Simulation summary

Compound & Symmetry & System & Functional & Remark & Result \\
\hline
HfO2 & Pca21 & Sc on Hf's site next to a vacancy of O, charge +2, spin 1/2, on the O site with 3 Hf at a mean 2.10 Å, about C1 symmetry, nucleus: O with 2 Hf at 2.15 to 2.24 Å and 1 Sc at 2.26 Å, with the most spin & DD-PBE0 on HSE06 geometries & the electron may be partly the host's own & a_iso(¹⁷O) -44.8 MHz; ¹⁷O dipolar hyperfine coupling T (A∥ = a_iso + 2T) -118 MHz; e²qQ/h for ¹⁷O -13.1 MHz; integrated spin magnetization in the atom's Voronoi volume 0.780 electrons \\
theta-Al2O3 & - & Si incorporated on the Al sublattice, charge 0, spin 1/2, on the Al site with 4 O at a mean 1.77 Å, about C1 symmetry, nucleus: O with 1 Si at 1.69 Å and 2 Al at 1.88 to 1.92 Å, 1.69 Å from the atom with the most spin & HSE06 & this charge is never the stable one & a_iso(¹⁷O) -117 MHz; ¹⁷O dipolar hyperfine coupling T (A∥ = a_iso + 2T) -9.38 MHz; e²qQ/h for ¹⁷O 3.82 MHz; nuclear quadrupole coupling asymmetry η 0.89; integrated spin magnetization in the atom's Voronoi volume 0.076 electrons; s-projected spin magnetization within the atom's PAW sphere 0.012 electrons \\
monoclinic ZrO2 & No. 14 & Ag incorporated on the Zr sublattice, charge -2, spin 1/2, about C1 symmetry, nucleus: O with 2 Zr at 1.97 to 2.09 Å and 1 Ag at 2.08 Å, 2.08 Å from the atom with the most spin & DD-PBE0 on HSE06 geometries & - & a_iso(¹⁷O) -53.5 MHz; ¹⁷O dipolar hyperfine coupling T (A∥ = a_iso + 2T) -17.7 MHz; e²qQ/h for ¹⁷O -3.13 MHz; integrated spin magnetization in the atom's Voronoi volume 0.106 electrons \\